PdNb2Te6 in C2/m, sheet, 1 layer / optB88-vdW / energy of formation: -0.25 eV/atom